DFT results

## CdPSeS2 (C2/m)
r2SCAN+D3(BJ) results
remark: without LO-TO splitting
highest-frequency Γ mode without LO–TO splitting: 563 cm^-1

## ZrTe2 (R-3m), -0.5% biaxial strain in the (0001) plane
BEEF-vdW results
remark: without LO-TO splitting
highest-frequency Γ mode without LO–TO splitting: 205 cm^-1

## NbZrN2 (P4/mmm), +1.12% shear strain between [110] and [001]
SevenNet-0 (machine-learned potential) results
remark: without LO-TO splitting
highest-frequency Γ mode without LO–TO splitting: 369 cm^-1

## WInAlO6 (P312), +2% biaxial strain in the (10-10) plane, other dimensions held
PBEsol results
remark: without LO-TO splitting
highest-frequency Γ mode without LO–TO splitting: 789 cm^-1

## Al3NP2 (P-4m2), -1.5% uniaxial strain along [001]
PBEsol results
remark: without LO-TO splitting
highest-frequency Γ mode without LO–TO splitting: 566 cm^-1

## FeB-type MnB
SevenNet-0 (machine-learned potential) results
remark: without LO-TO splitting
highest-frequency Γ mode without LO–TO splitting: 730 cm^-1

## InAl4P5 (R3m), -0.5% biaxial strain in the (0001) plane
PBEsol results
remark: without LO-TO splitting
highest-frequency Γ mode without LO–TO splitting: 468 cm^-1

## GaNiTa (F-43m), -1% biaxial strain in the (001) plane
PET-OMat-S (machine-learned potential) results
remark: without LO-TO splitting
highest-frequency Γ mode without LO–TO splitting: 271 cm^-1